Calculations on Mg2NiZnGe2 (P-4m2) with DFT-PBEsol yield a density of 5.41 g/cm³, an energy above the convex hull of competing phases of 26 meV per atom and a total DOS at the Fermi energy of 0.32 per eV per atom.
Calculations on orthorhombic HOTm (Pnma) (temperature: 300) with Boltzmann equation in r2SCAN yield a r2SCAN BTE lattice thermal conductivity at room temperature, averaged over x, y and z of 16.41 W/(m·K), a minimum over directions of the r2SCAN lattice thermal conductivity (LTC) at room temperature of 14.7 W/(m·K), a lattice thermal conductivity anisotropy ratio κ_max/κ_min at room temperature (BTE, r2SCAN) of 1.19, an average phonon broadening relative to mode frequency at room temperature from the BTE with the r2SCAN functional of 1.49 % and a ratio of coherence conductivity κc to total lattice thermal conductivity κL at room temperature (BTE with the r2SCAN functional) of 1.12 %.